DFT results

crystal  space group  functional  result
VWB4  Immm  PET-OMat-S (machine-learned potential)  shear modulus (Hill average) 177.4 GPa; Young's modulus (Hill average) 437.2 GPa; Poisson's ratio (Hill average) 0.232; longitudinal speed of sound in a polycrystal 7.451 km/s; transverse speed of sound in a polycrystal 4.401 km/s; elastic Debye temperature 714.1 K
HfZrSbN  P6̄m2, no. 187  MACE-MPA-0 (machine-learned potential)  shear modulus (Hill average) 67.36 GPa; Young's modulus (Hill average) 178.9 GPa; elastic constant C11 230.6 GPa; elastic constant C12 123.7 GPa; elastic constant C13 146.5 GPa; elastic constant C33 276.2 GPa
SnSi₅  Imm2, no. 44  DFT (PBEsol)  shear modulus (Hill average) 52.12 GPa; Young's modulus (Hill average) 129.0 GPa; Poisson's ratio (Hill average) 0.238; Vickers hardness (empirical estimate) 7.869 GPa; longitudinal speed of sound in a polycrystal 6.820 km/s
VTlF₃  Pm3̄m, no. 221  SevenNet-0 (machine-learned potential)  shear modulus (Hill average) 19.82 GPa; Young's modulus (Hill average) 53.48 GPa; highest zone-centre vibration of the computed cell 318.4 cm⁻¹; Poisson's ratio (Hill average) 0.349; longitudinal speed of sound in a polycrystal 3.625 km/s; transverse speed of sound in a polycrystal 1.745 km/s
Cd3Zn4S6Se  R3m  PET-MAD-S 1.6 (machine-learned potential)  shear modulus (Hill average) 22.89 GPa; Young's modulus (Hill average) 61.35 GPa; elastic constant C11 97.97 GPa; elastic constant C12 45.61 GPa; elastic constant C13 43.31 GPa; elastic constant C33 117.4 GPa
Rb₂PbZnF₆  Fm3̄m, no. 225  PET-MAD-S 1.6 (machine-learned potential)  shear modulus (Hill average) 20.43 GPa; Young's modulus (Hill average) 54.94 GPa; elastic constant C11 110.6 GPa; elastic constant C12 32.89 GPa; elastic constant C44 12.89 GPa; Poisson's ratio (Hill average) 0.344
Nb₂Ni₂SiGe  Imma, no. 74  HSE06 hybrid DFT  shear modulus (Hill average) 87.74 GPa; Young's modulus (Hill average) 231.4 GPa; highest zone-centre vibration of the computed cell 400.9 cm⁻¹; energy of mixing from NbNiSi and NbNiGe in the P4/nmm structure 3.256 meV/atom; Poisson's ratio (Hill average) 0.319; longitudinal speed of sound in a polycrystal 6.366 km/s
TiSiO4  Cmmm  rigid-ion Morse (force field)  shear modulus (Hill average) 128.8 GPa; Young's modulus (Hill average) 333.0 GPa; Poisson's ratio (Hill average) 0.293; longitudinal speed of sound in a polycrystal 10.31 km/s; transverse speed of sound in a polycrystal 5.581 km/s; elastic Debye temperature 879.6 K
MgNiPd₂  P4/mmm, no. 123  DFT (PBEsol)  shear modulus (Hill average) 47.90 GPa; Young's modulus (Hill average) 130.1 GPa; elastic constant C11 266.1 GPa; elastic constant C12 59.14 GPa; elastic constant C13 132.4 GPa; elastic constant C33 192.9 GPa
Ba₂GaTaO₆  Fm3̄m, no. 225  r2SCAN meta-GGA  shear modulus (Hill average) 94.06 GPa; Young's modulus (Hill average) 238.9 GPa; elastic constant C11 259.9 GPa; elastic constant C12 129.6 GPa; elastic constant C44 120.3 GPa
YIr  P6₃/mmc, no. 194  MACE-MPA-0 (machine-learned potential)  shear modulus (Hill average) 38.40 GPa; Young's modulus (Hill average) 103.1 GPa; elastic constant C11 141.8 GPa; elastic constant C12 69.36 GPa; elastic constant C13 98.30 GPa; elastic constant C33 210.0 GPa
aluminium monoxycarbide  I4̄2d, no. 122  PET-OMat-S (machine-learned potential)  shear modulus (Hill average) 82.37 GPa; Young's modulus (Hill average) 208.6 GPa; elastic constant C11 196.2 GPa; elastic constant C12 128.7 GPa; elastic constant C13 110.7 GPa; elastic constant C33 248.9 GPa